Computed values

Crystal & Space group & Case & Method & Result & measured \\
\hline
BaCuInSe3 & Cmcm & gap: HSE06, wavelength: 589, thickness: 500 & an independent-particle absorption spectrum (r2SCAN, shifted to HSE06's gap) & calculated absorption onset relative to the band gap 0.10 eV; index of refraction at 589 nm 3.19; double refraction for 589 nm light 0.618 & - \\
Tl2SiF6 & Fm-3m & gap: HSE06, wavelength: 589, thickness: 500 & an independent-particle absorption spectrum (r2SCAN, shifted to HSE06's gap) & calculated absorption onset relative to the band gap 0.00 eV; polarization anisotropy of the absorption onset 0.00 eV & - \\
cesium silver antimony chloride double perovskite & - & gap: HSE06, wavelength: 589, thickness: 500 & an independent-particle absorption spectrum (r2SCAN+rVV10, shifted to HSE06's gap) & calculated absorption onset relative to the band gap 1.11 eV; polarization anisotropy of the absorption onset 0.00 eV; linear absorption coefficient at a wavelength of 589 nm 0.00 per μm; photovoltaic efficiency limit for an absorber thickness of 500 nm 1.5 %; index of refraction at 589 nm 2.22; double refraction for 589 nm light 0.000 & - \\
PdIBr & P2$_{1}$/c & gap: HSE06, wavelength: 589, thickness: 500 & an independent-particle absorption spectrum (r2SCAN, shifted to HSE06's gap) & calculated absorption onset relative to the band gap 0.03 eV; polarization anisotropy of the absorption onset 0.29 eV; linear absorption coefficient at a wavelength of 589 nm 38.54 per μm; photovoltaic efficiency limit for an absorber thickness of 500 nm 31.5 %; index of refraction at 589 nm 4.10; double refraction for 589 nm light 0.886 & - \\
Ag$_{5}$Au$_{3}$S$_{4}$ & R-3m & gap: HSE06, wavelength: 800, thickness: 500 & an independent-particle absorption spectrum (r2SCAN, shifted to HSE06's gap) & calculated absorption onset relative to the band gap 0.26 eV; index of refraction at 800 nm 3.12; double refraction for 800 nm light 0.000 & - \\
ordered In$_{0.5}$Ga$_{1.5}$Se$_{3}$ & P1 & gap: HSE06, wavelength: 1550, thickness: 500 & an independent-particle absorption spectrum (r2SCAN, shifted to HSE06's gap) & calculated absorption onset relative to the band gap 0.15 eV; index of refraction at 1550 nm 2.64; double refraction for 1550 nm light 0.027 & - \\
AlSbO3 & R-3 & - & an independent-particle absorption spectrum (r2SCAN+rVV10, shifted to G0W0's gap) & calculated absorption onset relative to the band gap 0.83 eV & - \\
AsPSe3 & P3 & gap: HSE06, wavelength: 589, thickness: 50 & an independent-particle absorption spectrum (r2SCAN, shifted to HSE06's gap) & calculated absorption onset relative to the band gap 0.10 eV; index of refraction at 589 nm 5.27; double refraction for 589 nm light 1.261 & - \\
KPO3 & P21/c & gap: HSE06, wavelength: 589, thickness: 500 & an independent-particle absorption spectrum (r2SCAN, shifted to HSE06's gap) & calculated absorption onset relative to the band gap 0.62 eV; index of refraction at 589 nm 1.54; double refraction for 589 nm light 0.022 & KPO3 (amorphous): refractive index = 1.474 (at 546.1 nm) \\
CsK$_{2}$Cu$_{3}$As$_{2}$ & R-3m & gap: own, wavelength: 589, thickness: 500 & r2SCAN+rVV10 & calculated absorption onset relative to the band gap 0.06 eV; calculated Kane parameter E$_{p}$ for the transition across the lowest direct bandgap 2.04 eV; index of refraction at 589 nm 3.26; double refraction for 589 nm light 0.167 & - \\
Rb$_{2}$AlBiH$_{2}$ & Imm2 & gap: own, wavelength: 589, thickness: 500 & r²SCAN & calculated absorption onset relative to the band gap 0.15 eV; calculated Kane parameter E$_{p}$ for the transition across the lowest direct bandgap 3.43 eV; polarization anisotropy of the absorption onset 0.69 eV; linear absorption coefficient at a wavelength of 589 nm 6.28 per μm; photovoltaic efficiency limit for an absorber thickness of 500 nm 24.6 %; index of refraction at 589 nm 2.98 & - \\
SrSnSeS & Pmm2 & gap: own, wavelength: 589, thickness: 500 & an independent-particle absorption spectrum (r2SCAN, shifted to r2SCAN+rVV10's gap) & calculated absorption onset relative to the band gap 0.07 eV; polarization anisotropy of the absorption onset 0.44 eV; linear absorption coefficient at a wavelength of 589 nm 39.36 per μm; photovoltaic efficiency limit for an absorber thickness of 500 nm 10.8 %; index of refraction at 589 nm 3.38; double refraction for 589 nm light 1.144 & - \\
CsAuSe & Cmcm & gap: own, wavelength: 589, thickness: 500 & r2SCAN+rVV10 & calculated absorption onset relative to the band gap 0.36 eV; calculated Kane parameter E$_{p}$ for the transition across the lowest direct bandgap 1.38 eV; polarization anisotropy of the absorption onset 0.41 eV; linear absorption coefficient at a wavelength of 589 nm 0.00 per μm; photovoltaic efficiency limit for an absorber thickness of 500 nm 12.0 %; index of refraction at 589 nm 2.48 & - \\
Si$_{2}$P$_{4}$O$_{3}$F$_{2}$ & P2$_{1}$ & gap: G0W0, wavelength: 589, thickness: 500 & an independent-particle absorption spectrum (r2SCAN+rVV10, shifted to G0W0's gap) & calculated absorption onset relative to the band gap 0.00 eV; index of refraction at 589 nm 2.80; double refraction for 589 nm light 1.841 & - \\
KNaAgPS4 & I-4 & gap: HSE06, wavelength: 1064, thickness: 500 & an independent-particle absorption spectrum (r2SCAN, shifted to HSE06's gap) & calculated absorption onset relative to the band gap 0.47 eV; polarization anisotropy of the absorption onset 0.24 eV; linear absorption coefficient at a wavelength of 1064 nm 0.00 per μm; photovoltaic efficiency limit for an absorber thickness of 500 nm 1.0 %; index of refraction at 1064 nm 2.12; double refraction for 1064 nm light 0.083 & - \\
delafossite copper scandium oxide & R-3m & gap: HSE06, wavelength: 589, thickness: 500 & an independent-particle absorption spectrum (r2SCAN+rVV10, shifted to HSE06's gap) & calculated absorption onset relative to the band gap 0.05 eV; polarization anisotropy of the absorption onset 0.00 eV; linear absorption coefficient at a wavelength of 589 nm 0.00 per μm; photovoltaic efficiency limit for an absorber thickness of 500 nm 0.7 %; index of refraction at 589 nm 2.31; double refraction for 589 nm light 0.208 & - \\
HfGeAs$_{2}$Te$_{6}$ & Cm & gap: G0W0, wavelength: 1064, thickness: 500 & an independent-particle absorption spectrum (r2SCAN+rVV10, shifted to G0W0's gap) & calculated absorption onset relative to the band gap 0.04 eV; linear absorption coefficient at a wavelength of 1064 nm 6.24 per μm; index of refraction at 1064 nm 4.62; double refraction for 1064 nm light 1.276 & - \\
W$_{2}$O$_{5}$Cl$_{2}$ & Cmm2 & gap: own, wavelength: 589, thickness: 500 & r2SCAN+U+rVV10 & calculated absorption onset relative to the band gap 0.09 eV; calculated Kane parameter E$_{p}$ for the transition across the lowest direct bandgap 1.48 eV; polarization anisotropy of the absorption onset 1.04 eV; linear absorption coefficient at a wavelength of 589 nm 0.00 per μm; photovoltaic efficiency limit for an absorber thickness of 500 nm 19.1 %; index of refraction at 589 nm 3.06 & - \\
AgInHfBr$_{6}$ & R3 & gap: HSE06, wavelength: 589, thickness: 500 & an independent-particle absorption spectrum (r2SCAN, shifted to HSE06's gap) & calculated absorption onset relative to the band gap 0.09 eV; polarization anisotropy of the absorption onset 0.00 eV; linear absorption coefficient at a wavelength of 589 nm 0.00 per μm; photovoltaic efficiency limit for an absorber thickness of 500 nm 4.7 %; index of refraction at 589 nm 2.30; double refraction for 589 nm light 0.213 & - \\
NaNbTe2 & R3m & - & an independent-particle absorption spectrum (r2SCAN+rVV10, shifted to G0W0's gap) & calculated absorption onset relative to the band gap 0.37 eV & - \\
Ba5H2O2I4 & Cmcm & gap: G0W0, wavelength: 355, thickness: 500 & an independent-particle absorption spectrum (r2SCAN+rVV10, shifted to G0W0's gap) & calculated absorption onset relative to the band gap 0.05 eV; index of refraction at 355 nm 2.04; double refraction for 355 nm light 0.018 & - \\
K$_{2}$HgSiS$_{4}$ & I-4 & gap: HSE06, wavelength: 1064, thickness: 500 & an independent-particle absorption spectrum (PBE, shifted to HSE06's gap) & calculated absorption onset relative to the band gap 0.23 eV; polarization anisotropy of the absorption onset 0.32 eV; linear absorption coefficient at a wavelength of 1064 nm 0.00 per μm; photovoltaic efficiency limit for an absorber thickness of 500 nm 2.5 %; index of refraction at 1064 nm 2.23; double refraction for 1064 nm light 0.146 & - \\
PbBrCl$_{3}$ & P-1 & gap: HSE06, wavelength: 589, thickness: 500 & an independent-particle absorption spectrum (r2SCAN+rVV10, shifted to HSE06's gap) & calculated absorption onset relative to the band gap 0.44 eV; index of refraction at 589 nm 2.25; double refraction for 589 nm light 0.782 & - \\
Ca$_{2}$ZnH$_{6}$ & Fm-3m & gap: own, wavelength: 589, thickness: 500 & an independent-particle absorption spectrum (r2SCAN, shifted to LDA's gap) & calculated absorption onset relative to the band gap 0.85 eV; polarization anisotropy of the absorption onset 0.00 eV; linear absorption coefficient at a wavelength of 589 nm 7.09 per μm; photovoltaic efficiency limit for an absorber thickness of 500 nm 3.2 % & - \\